First-principles data

| compound | symmetry | case | theory | remark | result |
|---|---|---|---|---|---|
| orthorhombic NbWO4 (niobium tungsten oxide) | Cmmm | (010)-oriented surface, 7.1 Å thick film | PBE | - | average nearest-neighbor distance 1.965 angstrom; geometric slab thickness excluding atomic radii 6.936 angstrom; min. internuclear distance 1.894 angstrom |
| MgZr | R-3m | (11-20) surface, 7.6 Å film | r²SCAN | - | average nearest-neighbor distance 2.958 angstrom; geometric slab thickness excluding atomic radii 6.225 angstrom; min. internuclear distance 2.803 angstrom |
| SrCoNiAs2 | I-4m2 | (100) surface, 8.1 Å film | PBE | - | average nearest-neighbor distance 2.470 angstrom; geometric slab thickness excluding atomic radii 6.681 angstrom; min. internuclear distance 2.252 angstrom |
| ZrCoNiSi2 | I-4m2 | (100) surface, 7.4 Å film | PBEsol | - | average nearest-neighbor distance 2.309 angstrom; geometric slab thickness excluding atomic radii 5.924 angstrom; min. internuclear distance 2.181 angstrom |
| rhombohedral BiI3 | R-3 | two-dimensional (2D) nanosheet, 1-layer-thick film | r²SCAN+D3(BJ) | - | average nearest-neighbor distance 3.094 angstrom; distance between the outermost atomic planes 3.626 angstrom; lattice constant a 7.608 angstrom |
| monoclinic ReS3TeW | P21/m | two-dimensional (2D) nanosheet, 3 ML | r²SCAN+rVV10 | - | average nearest-neighbor distance 2.435 angstrom; distance between the outermost atomic planes 16.71 angstrom; mean spacing of neighbouring layers 6.603 angstrom |
| monoclinic AlSe (aluminum selenide) | C2/m | two-dimensional (2D) nanosheet, 1-layer-thick film | r²SCAN+D3(BJ) | - | average nearest-neighbor distance 2.447 angstrom; distance between the outermost atomic planes 3.193 angstrom; lattice constant a 3.749 angstrom; lattice parameter b 9.925 angstrom |
| layered hexagonal AlN | P63/mmc | (0001) surface, 8.4 Å film | PBE | - | average nearest-neighbor distance 1.914 angstrom; geometric slab thickness excluding atomic radii 6.356 angstrom; min. internuclear distance 1.912 angstrom |
| orthorhombic GeHfNiSi (100) | Pmn21 | 5.8 Å thick film | PBEsol | - | average nearest-neighbor distance 2.455 angstrom; geometric slab thickness excluding atomic radii 4.386 angstrom; min. internuclear distance 2.289 angstrom |
| FeCl3 (iron chloride) | - | two-dimensional (2D) nanosheet | PBEsol | not the ground state | average nearest-neighbor distance 2.375 angstrom; distance between the outermost atomic planes 2.739 angstrom; lattice constant a 6.048 angstrom; mean bond length at the Fe site for 6-fold coordination 2.375 angstrom |
| tetragonal GeO2 (001) | - | 5.8 Å thick film | PBEsol | - | average nearest-neighbor distance 1.811 angstrom; geometric slab thickness excluding atomic radii 5.818 angstrom; min. internuclear distance 1.811 angstrom |
| In3P2As | P3m1 | (11-20) surface, 4.2 Å film | LDA | - | average nearest-neighbor distance 2.486 angstrom; geometric slab thickness excluding atomic radii 2.803 angstrom; min. internuclear distance 2.464 angstrom |